Calculated properties

[DFT-PBEsol] Y6Cr2InN3 in C2/m (remark: not the ground state): mean In–neighbor distance (12 nearest neighbors) = 3.319 Å, mean Cr–neighbor distance (12 nearest neighbors) = 3.317 Å
[DFT-PBEsol] Pt3Pd3Ag3InGa2 in Cmm2: mean In–neighbor distance (12 nearest neighbors) = 2.764 Å